Calculated properties

optB88-vdW//rev-vdW-DF2 run on the reaction W((CH3)3CN)2(N(CH3)2)2(g) + 2 Zn(C2H5)2(g) → W(s) + 2 Zn(g) + 2 CH3C(CH2)CH3(g) + 4 C2H4(g) + 4 HCN(g) + 7 H2(g) (remark: this method missed its lab check, putting depositions too far uphill) finished: electronic reaction energy = 13.20 eV, reaction free energy with each gas at 1 bar (200 °C) = 0.71 eV, reaction free energy with each gas at 1 bar (300 °C) = -1.47 eV, reaction free energy with each gas at 1 bar (400 °C) = -3.65 eV
PBEsol on rescaled r²SCAN geometries run on HfN (space group Fm-3m), free-standing 0.43 nm diameter [111] nanowire, 10 atoms per repeat, as Hf5N5 (remark: this method missed its lab check on elements' work functions; counted from a Fermi level inside its gap) finished: work function = 3.13 eV
r2SCAN run on α-aluminum(III) oxide (space group R-3c), Si-for-Al substitution paired with a Zn-for-Al substitution, charge state 0 (remark: such values missed their lab check, which had only other elements) finished: initial-state Al 2p binding-energy shift from the perfect crystal (mean over 2 atoms 2.8 Å from the defect's centre) = 0.01 eV, initial-state Al 2p binding-energy shift from the perfect crystal (mean over 3 atoms 3.0 Å from the defect's centre) = -0.03 eV
RPBE on rescaled PBEsol geometries run on Ru (elemental ruthenium) (space group P6_3/mmc), W impurity on the (0001) surface, dense-packed B step with triangular microfacets, non-reconstructed (01-19) vicinal with an A-B-A-B step sequence and 10.5 Å mean step spacing, step-bound W_ad, one every 8.1 Å of step finished: magnetic moment of W = 0.0 μB
LC-ωPBE-D3(BJ)/SMD//B3LYP-D4 with no outer waters run on conversion of [Hf(OH)4(H2O)2] to [Hf(C7H4O3)(OH)2(H2O)3] in water with uptake of C7H6O3 and release of H2O, ligand, in any protonation state: salicylate (remark: not checked against measurements, and ωB97M-V/SMD's mean absolute error on binding constants is 9.3 log units) finished: log10 of the equilibrium constant at 25 °C = 4.7
G0W0@ωB97X-D3(BJ)//ωB97X-D3(BJ) run on gaseous GaF3(OMe2), name: (dimethyl ether)trifluorogallium (remark: not checked against measurements) finished: binding energy of occupied level 8 (counted from the highest, with levels of like energy grouped) = 18.1 eV, binding energy of occupied level 9 (counted from the highest, with levels of like energy grouped) = 18.1 eV, binding energy of occupied level 10 (counted from the highest, with levels of like energy grouped) = 18.9 eV, binding energy of occupied level 11 (counted from the highest, with levels of like energy grouped) = 23.1 eV, binding energy of occupied level 12 (counted from the highest, with levels of like energy grouped) = 25.3 eV, binding energy of occupied level 13 (counted from the highest, with levels of like energy grouped) = 27.4 eV
ωB97X-D3(BJ) run on gaseous BCl2(iPr-amd)⁺, doublet, cation of: dichloro(N,N'-diisopropylacetamidinato)borane finished: Hirshfeld charge on the B atom = 0.14 e, Hirshfeld charge on each Cl atom = -0.07 e, Hirshfeld charge on the N,N'-diisopropylacetamidinato ligand = 1.01 e, Hirshfeld spin population on the B atom = 0.02, Hirshfeld spin population on each Cl atom = 0.02, Hirshfeld spin population on the N,N'-diisopropylacetamidinato ligand = 0.94
r2SCAN run on corundum-type gallium sesquioxide, Re-for-Ga substitution finished: distance from the Re atom to its nearest neighbour, O (charge +4) = 1.81 Å, displacement of the Re atom from the lattice site (charge +4) = 0.12 Å, distance from the Re atom to its nearest neighbour, O (charge +3) = 1.80 Å, displacement of the Re atom from the lattice site (charge +3) = 0.10 Å, distance from the Re atom to its nearest neighbour, O (charge +2) = 1.92 Å, displacement of the Re atom from the lattice site (charge +2) = 0.10 Å
r²SCAN molecular dynamics run on fluorinated monoclinic-HfO2(001) slab with 7.6 bridging F atoms/nm², recoil ejection of Hf from the surface, kick along the outward normal to the Hf atom, which has 4 Hf-O and 2 Hf-F bonds to the surface and lies 1.13 Å below the highest atom, 1.06 nm² cell at 0 K, one trajectory after a recoil of 17.35 eV, the departing fragment being the kicked atoms with any ligands that hung on them, less any that have broken away (remark: may be off, as the trajectory didn't conserve energy well) finished: rise of the departing fragment (at 138.08 fs) = 3.51 Å, rise of the departing fragment (at 181.38 fs) = 4.01 Å, rise of the departing fragment (at 225.27 fs) = 4.52 Å, rise of the departing fragment (at 278.78 fs) = 5.01 Å, rise of the departing fragment (at 330.17 fs) = 5.52 Å, rise of the departing fragment (at 371.67 fs) = 6.03 Å
r²SCAN+rVV10 run on (01-12) GaF3 at the fivefold site, top Ga atom (originally bonded to 5 F) carrying 3 SCH3 (the surface has 3 F fewer), 2.01 nm² surface cell (remark: a state may be metastable) finished: Bader charge of the Ga atom = 1.53 e, total Bader charge of the ligands = -0.78 e, outward displacement of the Ga atom = 2.99 Å, number of the Ga atom's remaining bonds to the surface = 0
PBEsol run on bromine interfacial diffusion at the coincidence-lattice interface of Rh(111) against Al-terminated Al2O3(0001) in its α phase, surface cell ratio 3:1, misorientation 30°, ε1 = -2.2% and ε2 = -2.2% in Al2O3 (remark: the same calculation in r2SCAN missed its lab check; an idealized interface; the cell's two interfaces act on each other across the thin layer) finished: segregation energy from its most stable site in bulk Rh (negative if bound) = -1.43 eV
r²SCAN on HSE06 geometries run on β-trisilicon tetranitride (space group P6_3/m), Nb-for-Si substitution, charge -1, spin 1, about Cs symmetry, nucleus: Si with 4 N at 1.67 to 1.73 Å, 3.18 Å from the atom with the most spin (remark: the isotropic part lacks core polarization) finished: isotropic ²⁹Si hyperfine coupling a = -17.6 MHz, axial ²⁹Si hyperfine coupling b (A∥ = a + 2b) = -1.16 MHz
PBEsol run on otherwise H-covered Si(001)-2×1 whose top layer is Ge, band of the antisymmetric Ge-Si stretch of SiH2 bonded to two Ge (one mode per cell) at the reacting site before the step SiH2* → Si* + H2(g) (bridging the two atoms of one dimer (Ge and Ge)), cell area 2.4 nm² finished: mean length of the stretching bonds = 2.347 Å
r²SCAN + one-dimensional multiphonon theory with HSE06 coupling run on cubic yttrium sesquioxide, Mn-for-Y substitution, 6-fold O-coordinated Y site, mean distance 2.28 Å, total magnetic moment 4 μB for q = 0 and 5 μB for q = -1 (remark: the carrier changes its orbital on the way; other routes probably dominate; depends on where the coupling is taken; such values missed their lab check badly, and real capture can be far faster) finished: direct multiphonon capture cross-section at 300 K (electron capture at charge 0) = 1.3e-19 cm²
HSE06-D3(BJ) on r²SCAN+rVV10 geometries run on monolayer MgCl2 sliding on monolayer SnS2 from the antiparallel AbC AcB to the antiparallel AbC BaC configuration, stacking listed bottom to top, anions in uppercase, layers strained to a common in-plane lattice constant (remark: not checked against measurements) finished: change in the electrostatic potential step (vacuum above minus below) = 13.2 mV, switchable 2D polarization (half the magnitude of the change in the vertical dipole per area) = 0.058 pC/m
G0W0@ωB97X-D3(BJ)//ωB97X-D3(BJ) run on gaseous Ir(MeCp)(cod), name: (1,5-cyclooctadiene)(methylcyclopentadienyl)iridium (remark: not checked against measurements) finished: binding energy of occupied level 7 (counted from the highest, with levels of like energy grouped) = 9.9 eV, binding energy of occupied level 8 (counted from the highest, with levels of like energy grouped) = 10.1 eV, binding energy of occupied level 9 (counted from the highest, with levels of like energy grouped) = 10.9 eV, binding energy of occupied level 10 (counted from the highest, with levels of like energy grouped) = 12.0 eV, binding energy of occupied level 11 (counted from the highest, with levels of like energy grouped) = 12.1 eV, binding energy of occupied level 12 (counted from the highest, with levels of like energy grouped) = 12.3 eV
rev-vdW-DF2 run on unmodified gold (111), ordered monolayer of the alcohol C4H10O (R-OH → RO* + ½ H2, R = butyl), coverage 5.49 molecules nm⁻², 2 per surface cell (remark: this kind of calculation missed its lab check; without the herringbone reconstruction) finished: monolayer thickness (from the uncoated surface's top atom to the molecules', not counting H) = 6.1 Å
DD-RSH-CAM run on MgZn7Se8 (space group F-43m), interstitial Cl, ordered alloy (remark: a lower state may be missing; this method missed its lab check) finished: highest stable charge = 1 e, lowest stable charge = -1 e
r²SCAN with a full core hole run on amorphous Ga-Zn oxide (Ga:Zn = 5:1), random O atom, defect-free (remark: such values missed their lab check; a learned potential made the glass) finished: onset of the O K-edge absorption (where the cross-section reaches 0.25 Mb, with 1 eV broadening, calibrated to ZnO's measured peak, mean over the 6 sites where it's bonded to 3 Ga and 1 Zn) = 533.03 eV, centroid of the O K-edge absorption (over 528 to 548 eV, with 1 eV broadening, calibrated to ZnO's measured peak, mean over 64 sites) = 538.84 eV, centroid of the O K-edge absorption (over 528 to 548 eV, with 1 eV broadening, calibrated to ZnO's measured peak, lowest of 64 sites) = 538.13 eV, centroid of the O K-edge absorption (over 528 to 548 eV, with 1 eV broadening, calibrated to ZnO's measured peak, highest of 64 sites) = 539.67 eV, scatter (1σ) of the centroid of the O K-edge absorption (over 64 sites) = 0.26 eV, centroid of the O K-edge absorption (over 528 to 548 eV, with 1 eV broadening, calibrated to ZnO's measured peak, mean over the 27 sites where it's bonded to 2 Ga and 1 Zn) = 538.78 eV
LC-ωPBE-D3(BJ)/SMD//B3LYP-D4 run on aqueous B(OH)2-OSi(OH)3 + H2O reaction (B-O cleavage, borosilicate glass cluster model), associative route in pure H₂O, 2 explicit waters in addition to the reactants (remark: this method missed its lab check) finished: Gibbs energy of the reactant complex relative to the separated reactants (25 °C) = 13.8 kJ/mol, Gibbs energy of the first transition state relative to the separated reactants (B-O forms, 25 °C) = 46.3 kJ/mol, Gibbs energy of the first intermediate relative to the separated reactants (adduct, 25 °C) = 42.4 kJ/mol, Gibbs energy of the second transition state relative to the separated reactants (3 H transfers, 25 °C) = 69.8 kJ/mol, Gibbs energy of the second intermediate relative to the separated reactants (adduct, 25 °C) = 58.6 kJ/mol, Gibbs energy of the third intermediate relative to the separated reactants (adduct, 25 °C) = 67.9 kJ/mol
RPBE//rev-vdW-DF2 run on C2H5/θ-CuAl2(101) (Al/Cu-terminated), surface cell area 1.41 nm² (remark: not checked against measurements; the surface itself rearranges; may be far too high, as forms that rebuild the surface were set aside) finished: mean formation energy per adsorbate (8.5 per nm², against CH4(g) and H2(g)) = 2.48 eV
RPBE//rev-vdW-DF2 run on cleavage of SiH2I2* into SiHI2* + H* on a NiSi2(111) slab terminated by Si and pre-covered by 5.2 CH2CHCH2 per nm², surface cell area 1.15 nm² (remark: the layer has a lower arrangement that the search missed; the surface itself rearranges; the search may have missed a lower arrangement of the layer; the barrier may be too low, as DFT didn't follow the whole path) finished: energy of the transition state relative to the gas-phase reactant = 1.85 eV
optB88-vdW//rev-vdW-DF2 run on reaction MoH2Cp2* → MoH2(Cp)* + (Cp)* on Si-terminated tetragonal MoSi2(112) precovered with 7.3 H per nm², surface cell area 1.65 nm² (remark: the same calculation in rev-vdW-DF2 missed its lab check on clean surfaces' barriers; the surface itself rearranges; the layer rearranges into a higher form than its reference, and a lower one may exist; DFT didn't follow the whole path) finished: activation barrier from the adsorbed reactant = 2.28 eV, energy of the transition state relative to the gas-phase reactant = 0.83 eV
r2SCAN run on monoclinic ZrO2 (space group P21/c), Nb on Zr's site next to Si on Zr's site, charge +1, C1 symmetry, local vibrational mode: the 2nd highest of 2, mainly a stretch of O-Si (remark: its lab check passed, but had no case like this) finished: isotope shift of the harmonic wavenumber (³⁰Si in place of ²⁸Si at the defect's Si) = -7.4 cm-1, isotope shift of the harmonic wavenumber (¹⁸O in place of ¹⁶O at an O 1.65 Å from the defect's Si) = -28.8 cm-1
PBEsol run on low-cristobalite SiO2(101) (single-silanol coverage: 4.9 nm⁻²), band of the scissor of CH2 bonded to C and Zn (one mode per cell) at the reacting site after the step O-SiMe3* + ZnEt2 → O-ZnEt* + SiMe3Et (earlier: SiMe3(NMe2) binds at O-H and loses NMe2 as HNMe2), cell area 1.6 nm² (remark: not checked against measurements; the product may have lower forms; rough, from few k-points) finished: infrared intensity (per cell, summed over both in-plane directions) = 1.1 km/mol
HSE06 on r²SCAN geometries run on a-In-Zn-O (cation ratio In:Zn = 2:1), O atom (bonded to 3 In and 1 Zn at 1.94 to 2.22 Å), quenched sample no. 4, free of defects (remark: such values missed their lab check; a learned potential made the glass) finished: quadrupole coupling C_Q of ¹⁷O = -2.69 MHz
HSE06//r²SCAN+rVV10 run on bare 2×1-reconstructed diamond(100), dimers symmetric, following chlorine adsorption to 19.8 × 10¹⁴ cm⁻², removal of one surface atom as CCl4(g), 1.01 nm² surface cell (remark: not checked against measurements; a rebuilt layer, which a real surface needn't reach; an upper bound; r2SCAN+rVV10's magnetism here may be an artefact) finished: removal energy (at the easiest site found, with any ligands taken from the surface) = 0.41 eV
r2SCAN run on amorphous multicomponent oxide with In, Ga and Zn cations in a mole ratio of 3:1:2, O atom (bonded to 1 In, 1 Ga and 1 Zn; 2.73 Å from the defect) at an O vacancy with one H 2.1 Å away (charge -1; as H on metal; the missing O was bonded to 3 In; the metals nearest to the vacant site are In at 1.8 Å, In at 2.1 Å, In at 2.5 Å, In at 3.7 Å and In at 3.7 Å) (remark: not checked against measurements; a learned potential made the glass; the structure isn't a minimum in HSE06; it may ionize in a larger cell; metals trap two of the electrons, and in HSE06 such forms are almost never as stable as charge +1; without the cell's charged background, about 0.2 eV higher per unit of positive charge; with the core hole its sign may differ) finished: initial-state O 1s binding-energy shift (relative to its element's mean in the defect-free film) = -0.23 eV, initial-state O 1s binding-energy shift (relative to the same atom without the defect) = 0.11 eV
transition-state theory on RPBE with r²SCAN+rVV10's prefactor run on a single Mn adatom on Ag(111) under 1.5% of biaxial tension (remark: not checked against measurements; only a scale, as the barrier is under 3 kT) finished: rate per path of hopping in the easiest direction (25 °C) = 3.3e+11 s⁻¹, rate per path of hopping in the easiest direction (100 °C) = 4.5e+11 s⁻¹, rate per path of hopping in the easiest direction (250 °C) = 6.5e+11 s⁻¹, rate per path of hopping in the easiest direction (400 °C) = 8e+11 s⁻¹
r2SCAN run on WN (space group Pm-3m), Pd on W's site (remark: not checked against measurements) finished: solution energy (against bulk Pd and bulk W) = 3.36 eV
ωB97X-D3(BJ) run on gaseous Hf(OSiF(OSiH3)2)(MeCp)(CH3)2 finished: dipole moment = 2.07 D
r2SCAN run on a-In-Ga-O (cation ratio In:Ga = 1:1), In atom (bonded to 4 O and 1 H; to 5 O without the defect; 2.01 Å from the defect) at an O vacancy holding two H (charge +2; as one H on metal and a hydroxyl; the missing O was bonded to 3 In and 1 Ga; nearest metals In at 2.0 Å, In at 2.2 Å, Ga at 2.4 Å, In at 2.8 Å and In at 3.8 Å) (remark: such values missed their lab check, which had only other elements; a learned potential made the glass) finished: quadrupole coupling C_Q of ¹¹⁵In = 176 MHz, field-gradient asymmetry η = 0.71